{"formula": "hexagonal Mo1 Re1 S8 W2", "sg": "P6̄m2", "xc": "DFT (PBE)", "density of states within about 0.4 eV of the Fermi energy [states/eV per atom]": 0.253}
{"formula": "tetragonal C1 In3 Ni9", "sg": "P4/mmm", "xc": "DFT (LDA)", "density of states within about 0.4 eV of the Fermi energy [states/eV per atom]": 0.778}
{"formula": "monoclinic Hf5 S6 Se2 Te2", "sg": "Cm", "case": "under uniaxial strain of +2% in the [100] direction", "xc": "PBE+D3(BJ)", "remark": "doubtful", "density of states within about 0.4 eV of the Fermi energy [states/eV per atom]": 0.132}
{"formula": "trigonal Se4 Te4 V1 W3", "sg": "P3m1", "xc": "PW91", "density of states within about 0.4 eV of the Fermi energy [states/eV per atom]": 0.191, "spin polarisation near the Fermi level [%]": -22.22, "largest atomic spin magnetic moment [μB]": 0.792}
{"formula": "cubic Hg1 Ni3 O4", "sg": "Pm3̄n", "xc": "DFT (r2SCAN)", "density of states within about 0.4 eV of the Fermi energy [states/eV per atom]": 0.343}
{"formula": "rhombohedral Co4 Ni1 Si10", "sg": "R3̄m", "case": "(0001)-plane biaxial strain: +3%, cell clamped out of plane", "xc": "DFT (PBEsol)", "density of states within about 0.4 eV of the Fermi energy [states/eV per atom]": 0.316, "E_strain [meV per atom]": 29.11, "mean in-plane stress σ∥ (positive = tensile) [GPa]": 11.63}
{"formula": "Ru5Rh", "sg": "P-3m1", "case": "+2.4% biaxial strain in the (0001) plane", "xc": "PBE+SOC", "density of states within about 0.4 eV of the Fermi energy [states/eV per atom]": 0.991}
{"formula": "hexagonal Co6 Ge3 Si3 Zr1", "sg": "P6̄m2", "case": "under uniaxial strain of +1.6% in the [11̄00] direction", "xc": "DFT (PBEsol)", "density of states within about 0.4 eV of the Fermi energy [states/eV per atom]": 0.697, "E_strain [meV per atom]": 2.768, "uniaxial stress σ (positive in tension) [GPa]": 4.647}